We ran HSE06 on Cr₃V (Immm) and found that its V/N is 11.5 Å^3/atom.
When K₃RbI₄Br₂Cl₂ (P1) is calculated with PBEsol, the calculated Eg is 1.88 eV.
We ran HSE06 on Sn₂CSi (R3m) and found that its V/N is 19.4 Å^3/atom.
We ran vdW-DF-cx on Mn₅Si (Cmmm) (remark: doubtful: it includes the strain energy of another functional's geometry) and found that its E_f is -0.21 eV per atom.
We ran optB86b-vdW on MgCd4S5 (I-4m2) and found that its direction-averaged hole mass mh (harmonic mean) is 0.388 m₀.
When CuPtSbS₂ (Cmc2₁) is calculated with HSE06 (remark: doubtful: it includes the strain energy of another functional's geometry), the E_f is -0.47 eV per atom.
We ran HSE06 on Cd₂ZnMgTe₄ (Pm) and found that its V/N is 33.2 Å^3/atom.
When BiCsS₂ (R3̄m) is calculated with PBEsol, the bulk modulus B0 is 41 GPa.
When HgMgTe₂ (P4̄m2) is calculated with HISS, the V/N is 34.1 Å^3/atom.
We ran r2SCAN on Bi₄GaIn₃ (I4̄2m) (in the In₃GaSb₄ lattice) and found that its calculated Eg is 0.00 eV.
We ran HSE06 on RbMgP3O6 (R3) and found that its calculated Eg is 5.47 eV.
When Ge₅SiC₂ (R3m) is calculated with SG4, the E_f is 0.50 eV per atom.
We ran PBEsol on Ag₂RhTi (I4/mmm) (P = 3 GPa) (remark: without LO-TO splitting) and found that its highest Γ-point phonon frequency is 241 cm⁻¹.
We ran PBEsol+SOC on ScGdO₃ (Pnma) and found that its maximum site-projected spin moment is 6.740 Bohr magnetons and its largest orbital moment magnitude on any atom is 0.017 Bohr magnetons.
When Be2Si2P3Bi (C2) is calculated with r2SCAN, the V/N is 18.8 Å^3/atom.
We ran PBEsol on NbGaCa₂O₆ (I4/m) (remark: doubtful) and found that its direction-averaged hole mass mh (harmonic mean) is 2.159 m₀.
When BaCaIr2Ge6 (Amm2) (at 6 GPa) is calculated with r2SCAN, the lowest zone-center optical phonon frequency (negative if imaginary) is 81.86 cm⁻¹.
We ran LDA (VWN) on Y2AsN (P4/mmm) (remark: doubtful: it includes the strain energy of another functional's geometry) and found that its ΔH_mix relative to YN (Fm3̄m) and YAs (Fm3̄m) is 468.1 meV per atom.
When InYNa₂O₄ (P2/m) is calculated with vdW-DF2 (remark: doubtful), the direction-averaged hole mass mh (harmonic mean) is 2.893 m₀.
We ran HSE06 on Ga₃MoNbTi₃ (P4mm) and found that its E_f is -0.25 eV per atom.
We ran PET-OMat-S (machine-learned potential) on yavapaiite-type HfBaP₂O₈ (-1.5% [001] uniaxial strain) and found that its V/N is 15.3 Å^3/atom.
When Mo₂B₃ (Imm2) is calculated with r2SCAN-L, the V/N is 9.8 Å^3/atom.
When HfSi (Fm-3m) is calculated with RPA@r2SCAN, the E_f is -0.46 eV per atom. Measurements on HfSi (Pnma) find a formation enthalpy of -34 kcal/mol (298 K, listed as formation energy).
We ran RS-DDH on VH₄O₂Cl₂ (C2/m) (remark: not the ground state) and found that its magnetic moment per atom is 0.33 Bohr magnetons per atom.
When IrPbRbH₆ (P3m1) (in the KPbIrH₆ lattice) is calculated with r2SCAN (remark: without LO-TO splitting), the highest Γ-point phonon frequency is 2090 cm⁻¹.
We ran mBJ on SrCu2O2 (I41/amd) (+1% biaxial strain in the (001) plane) and found that its calculated Eg is 2.16 eV. Experimentally, SrCu2O2 (I41/amd) has a band gap of 3.2 eV (p-type).
When ZrBaP₂O₈ (P3̄m1) is calculated with HSE06, the volumetric mass density is 3.813 g/cc, the mean NN distance is 1.687 Å, the lattice parameter a is 5.267 Å and the c-axis lattice parameter is 7.587 Å.
We ran PBEsol on Ga₄PBiSb₂ (R3m) and found that its E_f is -0.08 eV per atom.
We ran r2SCAN on Mg4Sc4CoNi (Cmmm) and found that its magnetic moment per atom is 0.16 Bohr magnetons per atom.
When Ga₂ZnRu₂Mg (P3̄m1) is calculated with r2SCAN, the E_f is -0.21 eV per atom.
We ran LDA on Au₂Nb (Cmcm) and found that its DOS near EF (about ±0.2 eV) is 0.574 states/eV per atom.
We ran r2SCAN+rVV10 on Pd (Fm3̄m) and found that its DOS near EF (about ±0.4 eV) is 1.724 states/eV per atom, its Drude plasma energy ħω_p averaged over directions is 7.415 eV and its direction-averaged ρλ is 4.391 10⁻¹⁶ Ω m². When Pd (Fm-3m) is measured, the plasma energy is 6.5 eV (crystalline, Drude range up to 0.16 eV, damping 0.16 eV, optical).